Li_Na in double perovskite RuLa₂NaO₆ (1 of 4 replaced) was studied in HSE06 hybrid DFT (remark: not the ground state), where its ΔE_sub equals -0.54 eV. Hf substituting for Gd in GdH2O2Cl (space group P21/m) (1 in 4) was studied in DFT (PBEsol), where its ΔE_sub equals 2.29 eV.